DFT results

## amorphous Si3N4 with 4.3 NH2 and 4.3 NH per nm², carrying the product of Mo(CO)6 → Mo(CO)5* + CO, H2 adsorbed, 1.16 nm² supercell
ωB97M-V//r2SCAN+rVV10 results
remark: not checked against measurements; one patch of a glass that a learned potential made; the slab has a lower form
molecular adsorption energy (negative if bound): -0.12 eV

## formation of Ni(CO)3* and CO* from Ni(CO)4* on the Ni/Si-terminated (111) facet of NiSi already carrying 5.2 Si adatoms per nm², surface cell area 1.16 nm²
optB88-vdW//rev-vdW-DF2 results
remark: this method puts whole depositions too far uphill; the surface itself rearranges; an adsorbed state may be short-lived
Δ_rE for separately adsorbed species: -0.98 eV

## reaction of OH⁻(aq) with the low-k SiOCH model cluster Si(CH3)3-OSiH3 that cleaves the Si–O bond, associative attack at 1 molar etchant, with 3 more water molecules included explicitly
LC-ωPBE-D3(BJ)/SMD//B3LYP-D4 results
remark: this method missed its lab check; the change with temperature is unreliable
log10 of the pseudo-first-order Eyring rate constant per bond in s⁻¹ at 80 °C and 1 mol/L etchant: -0.6

## pristine Cu(111), C atom (bonded to H and 2 C, and to Cu of the surface; one of 4 alike) of intact adsorbed CpH, at a coverage of 1.14/nm²
RPBE ΔSCF on r2SCAN+rVV10 geometries results
remark: its lab check passed, but had no case like this
C 1s binding energy (referenced to the Fermi level, calibrated to one measured line): 284.04 eV

## pristine Au(111), ordered monolayer of the carboxylic acid C19H38O2 (R-COOH → RCOO* + ½ H2, R = octadecyl), grafting density 4.58 molecules/nm², 1 per simulation cell
optB88-vdW on rev-vdW-DF2 geometries results
remark: not checked against measurements; noisy by about 0.05 eV; without the herringbone reconstruction
bare-substrate work function: 5.46 eV

## surface reaction CH2CH* → C2H2* + H* on the Si-terminated MnP-type RhSi(011) surface (axes b < a < c)
r2SCAN+rVV10//rev-vdW-DF2 results
remark: not checked against measurements
Δ_rE for separately adsorbed species: -0.02 eV

## one Fe atom on free-standing monolayer 1T-PtSe2 with two Se vacancies, one in each face and as close as they can be, where it lands, in a periodic sheet of 46 atoms
r2SCAN+rVV10 results
E_HOMO − E_vac (atom side): -5.06 eV
absolute LUMO level on the vacuum scale, atom side: -4.55 eV

## Ni adatom on Al-terminated D513 Ni2Al3(10-10), lowest-energy termination, no surface reconstruction
RPBE results
remark: not checked against measurements; a lower form of the defect may exist
E_f,eff (300 °C, stoichiometric bulk reference): 0.87 eV

## boron-doped wurtzite Ga0.75Sc0.25N (4.17% of cation sites), fully relaxed, single Ga34Sc12B2N48 SQS, single domain
r2SCAN meta-GGA results
remark: not checked against measurements
second-order elastic constant C11: 304 GPa
second-order elastic constant C12: 141 GPa
second-order elastic constant C13: 120 GPa
second-order elastic constant C33: 269 GPa
second-order elastic constant C44: 84 GPa

## Br_Ta in the outermost atomic layer of Ta(110), structural relaxation displaces bromine from the site
BEEF-vdW on rescaled rev-vdW-DF2 geometries results
remark: the same calculation in rev-vdW-DF2 missed its lab check on pure metals
Br_Ta defect formation energy with chemical potentials fixed by gas-phase HBr minus ½ H2 for Br and the elemental solid for Ta: -1.32 eV
segregation energy E_seg with respect to the same type of site at a depth of 4.6 Å (negative if this site is favoured): -3.92 eV

## InGaZnO4 (amorphous), O atom (bonded to 2 Ga and 2 Zn; 2.81 Å from the defect) at an O vacancy holding one H (charge -1; as H on metal; the missing O was bonded to 2 Ga and 1 Zn; nearest metals Ga at 1.9 Å, Zn at 2.1 Å, Ga at 2.7 Å, Ga at 3.1 Å and Zn at 3.4 Å)
r2SCAN meta-GGA results
remark: not checked against measurements; a learned potential made the glass; it may ionize in a larger cell; metals trap two of the electrons, and in HSE06 such forms are almost never as stable as charge +1; without the cell's charged background, about 0.2 eV higher per unit of positive charge; with the core hole its sign may differ
O 1s BE shift (initial state only) vs. mean O BE of the defect-free film: 0.57 eV
O 1s binding energy shift in the initial-state approximation, relative to the same atom without the defect: -0.02 eV

## benzotriazole adsorbed on bare α-MoO3(010), coverage 0.77 per nm², intact
HSE06-D3//r2SCAN+rVV10 results
remark: the gap nearly closes, so it's sensitive to the cell and method
adsorption energy, negative when adsorption is favourable: -0.49 eV